Calculated properties

TiWMoNi (F-43m) was studied in EAM (force field), where its volume equals 15.3 Å³ per atom.